First-principles data

Formula & Symmetry & System & Method & Remark & Result \\
\hline
GaCdPS & No. 160 & p-type transport & HSE06 + SOC & - & thermopower at 600 K for a doping level of 1e+18 cm⁻³ 597 uV/K; thermopower at 600 K for a doping level of 1e+19 cm⁻³ 400 uV/K; thermopower at 600 K for a doping level of 1e+20 cm⁻³ 214 uV/K; thermopower at 600 K for a doping level of 1e+21 cm⁻³ 78 uV/K \\
Cu2ZnSiTe2S2 & C2 & - & r2SCAN & - & highest longitudinal-optic (LO) polar mode frequency 477 cm^-1 \\
AlCuTeSe & No. 9 & - & r2SCAN + SOC & - & intrinsic electrical conductivity in the most conductive direction divided by the relaxation time at 900 K 0.00056 ×10¹⁸ per Ω m s; second-largest eigenvalue of the σ/τ tensor at zero doping and 900 K 0.00053 ×10¹⁸ per Ω m s; relaxation-time-normalized conductivity at 900 K (undoped, third-highest principal value) 0.00051 ×10¹⁸ per Ω m s \\
SrLi4N2 & No. 141 & - & r2SCAN + SOC & The undoped crystal's own electrons and holes change the coefficient by 10 μV/K or more up to 10¹⁸ per cm³ at 900 K, and the second set's often at heavier doping and lower temperature too. Those values hang on the gap, and on giving electrons and holes the same relaxation time. r2SCAN usually makes a gap too narrow. HSE06 gives these bands a gap of 1.83 eV & S (undoped, τ ∝ 1/DOS, 900 K) -694 uV/K \\